Computed values

r2SCAN run on Ta4FeSi (P4/mcc) finished: Drude plasma energy ħΩ_p = 1.80 eV, root-mean-square Fermi velocity = 1.68 ×10⁵ m/s, ρλ = 29.2 ×10⁻¹⁶ Ω m², smallest principal plasma frequency = 1.59 eV, largest principal value of ωp = 2.17 eV, ρλ along the most favorable axis = 27.6 ×10⁻¹⁶ Ω m²
r2SCAN run on Sc6Mg5Al (Cmmm) finished: hyperbolic bandwidth = 0.00 eV, mean ε2 over 800–2500 nm (interband only, no Drude term) = 23
r2SCAN run on CaCu5Al7 (Imm2) finished: ⟨q_Bader⟩(Ca) = 1.27 e, ⟨q_Bader⟩(Cu) = -1.24 e, ⟨q_Bader⟩(Al) = 0.71 e
HSE06 run on HfAsSe (Immm) finished: computed band-gap energy = 0.00 eV
r²SCAN+rVV10 run on AcOI (P4/nmm) finished: 5p-projected electron count per I site in the occupied bands = 5.2, occupied I 5p band center relative to the valence band maximum = -1.17 eV
r2SCAN run on α-europium(II) metaborate finished: 2p-projected electron count per O site in the occupied bands = 4.2, occupied O 2p band center relative to the valence band maximum = -7.28 eV
r2SCAN run on La9Al3O2 (P-3m1) finished: 2p-projected electron count per O site in the occupied bands = 4.6, occupied O 2p band centre relative to EF = -5.51 eV
r²SCAN+rVV10 run on C16H14O2 (P2_1) finished: atomic volume = 9.1 A^3/atom
r2SCAN run on BaAg3F6 (Cmmm) finished: ⟨q_Bader⟩(Ag) = 0.92 e, ⟨q_Bader⟩(Ba) = 1.73 e, ⟨q_Bader⟩(F) = -0.75 e
r2SCAN run on LaCeRu2Sn2 (Cm), Mössbauer hyperfine parameters of 119Sn finished: ⟨δ⟩ relative to CaSnO3 or SnO2 = 1.82 mm/s
r2SCAN run on CsK2Yb(PO4)2 (P-3m1) finished: 4f-projected electron count per Yb site in the occupied bands = 13, occupied Yb 4f band center relative to the valence band maximum = -1.26 eV, 3p-projected electron count per P site in the occupied bands = 1.1, occupied P 3p band center relative to the valence band maximum = -4.90 eV, 2p-projected electron count per O site in the occupied bands = 5.1, occupied O 2p band center relative to the valence band maximum = -2.58 eV
r2SCAN run on Rh3ZnGa2 (P-3m1) finished: computed band-gap energy = 0.00 eV
r2SCAN run on RhSi3P3 (P1) finished: electron DOS mass mde = 1.4 mₑ, effective density of states in the conduction band at 300 K = 4.2e+19 cm⁻³, energy separation to the next conduction band = 0.26 eV, hole mass = 0.28 mₑ, hole DOS effective mass = 0.85 mₑ, valence-band effective DOS at 300 K = 2e+19 cm⁻³
r2SCAN run on Mg3Cu4 (I4/mmm) finished: nearest-neighbour spacing d(Cu–Cu) = 2.47 Å, distance between the nearest magnesium and copper atoms = 2.70 Å
r2SCAN run on Ga4Bi (Imma) finished: unscreened plasma energy of the conduction electrons = 7.31 eV, lowest unscreened intraband plasma energy over electric-field directions = 5.72 eV, lowest volume plasmon energy Ep = 13.78 eV, LSPR quality factor −ε′/ε″ (λ = 633 nm) = 1.2, fraction of incident sunlight absorbed by an opaque specimen = 16 %, fraction of daylight transmitted by a 10-nm-thick film = 8 %
r2SCAN run on RuAuZn2 (P4/mmm) finished: magnitude of e²qQ/h at the Zn site = 6.49 MHz, highest NQR transition frequency for Zn = 1.95 MHz
r2SCAN run on Rh2GeAs (Pmn2_1) finished: L* = 77, a* (CIELAB colour) = -1, b* coordinate in CIELAB colour space = 3, CIELAB chroma C* = 3
HSE06 run on CsNbBr6 (C2/c) finished: computed band-gap energy = 2.38 eV
r2SCAN run on ordered LaNi2Sb1.5P0.5 (P-4m2) finished: σ_abs/V for a small spherical nanoparticle in water at λ = 400–700 nm = 17 μm²/μm³, σ_abs/V for a small spherical nanoparticle in water at λ = 700–1350 nm = 7.1 μm²/μm³
r2SCAN run on K3PdH5 (P4/mbm) finished: E(VB) − E(VB−1) = 0.13 eV
r²SCAN+U run on Co2Mn3Sn(PO4)6 (P1) finished: EFG Vzz (Sn) = -2.90 ×10²¹ V/m², asymmetry parameter of the electric field gradient at Sn = 0.89
r2SCAN run on K4SnSb2F14 (P-1) finished: linear pressure coefficient of Eg = -37.5 meV/GPa, computed band-gap deformation potential dE_g/d ln V = 1.02 eV, computed derivative of the smallest direct gap with respect to ln V = 1.02 eV, inverse volume compressibility = 27.3 GPa
r2SCAN run on Th2AlH4 (I4/mcm) finished: Im ε_inter at ħω = 0.5 eV = 30, Im ε_inter at ħω = 0.75 eV = 26, Im ε_inter at ħω = 1 eV = 27, Im ε_inter at ħω = 1.25 eV = 27, Im ε_inter at ħω = 1.5 eV = 30, Im ε_inter at ħω = 2 eV = 22
r²SCAN+U+rVV10 run on HgCrCl3 (R-3) finished: spontaneous magnetization = 0.26 T, spin polarization at EF = 75 %